When breakdown of Ru(CO)4* into Ru(CO)3* and CO* on an Ru(0001) surface carrying a preadsorbed H layer of 3.9 atoms per nm² (1.02 nm² cell) is calculated with optB88-vdW//rev-vdW-DF2 (remark: the same calculation in rev-vdW-DF2 missed its lab check on clean surfaces' barriers; a ligand is bound by another atom than usual; an adsorbed state may be short-lived; the search may have missed a lower arrangement of the layer; an earlier saddle may be higher), the activation energy from the adsorbed reactant is 0.16 eV.

We ran RPBE//rev-vdW-DF2 on the I-elimination step SiI2OCH(CH2N(CH3)2)(CH3)(ad) → SiIOCH(CH2N(CH3)2)(CH3)(ad) + I(ad) on the Ni/Si termination of NiSi(111) and found that its activation energy from the adsorbed reactant is 0.15 eV.

When the reaction O2* → 2 O* on Ni(111) is calculated with r²SCAN+rVV10//rev-vdW-DF2 (remark: the same calculation in rev-vdW-DF2 missed its lab check; it probably has a faster way to split), the activation energy from the adsorbed reactant is 0.01 eV and the transition-state energy relative to the gas-phase reactant is -1.82 eV.

When the loss of one H atom from adsorbed SiH2Cl to the Mo(110) surface, leaving SiHCl* and H* is calculated with optB88-vdW//rev-vdW-DF2 (remark: the same calculation in rev-vdW-DF2 missed its lab check), the activation energy from the adsorbed reactant is 0.13 eV.

When the reaction Co(cyclo[CCHCHCHCH])* → Co* + cyclo[CCHCHCHCH]* on Al/Co-terminated CoAl(110) is calculated with RPBE//rev-vdW-DF2 (remark: the saddle has no imaginary mode on a rigid slab), the activation energy from the adsorbed reactant is 0.83 eV.

We ran rev-vdW-DF2 on CHOH(ads) → COH(ads) + H(ads) on Si-terminated Mo3Si(110) (remark: this method missed its lab check) and found that its activation energy from the adsorbed reactant is 0.78 eV.

When the reaction SiOC(CH3)(CHC(CH3)(O))* → acac* + Si* on Ru/Si-terminated CsCl-type RuSi(110) (acac: acetylacetonate) is calculated with rev-vdW-DF2 (remark: this method missed its lab check), the activation energy from the adsorbed reactant is 0.77 eV.

When the SiCl3CH3(a) → SiCl2CH3(a) + Cl(a) step on the C49-TiSi2(021) slab terminated by Si (bulk cell with a < c < b) is calculated with r²SCAN+rVV10//rev-vdW-DF2 (remark: the same calculation in rev-vdW-DF2 missed its lab check), the activation energy from the adsorbed reactant is 0.82 eV and the transition-state energy relative to the gas-phase reactant is 0.43 eV.